Simulation summary

compound; case; functional; Zn mean bond length (domain interior) [Å]; mean Zn bond length at the domain wall [Å]; Zn mean bond length (moving domain wall, transition state) [Å]
180° domain wall on the (11-20) plane in wurtzite ZnO; armchair inversion domain boundary, +5% biaxial strain perpendicular to the c axis; r2SCAN+rVV10; 2.003; 2.007; 2.018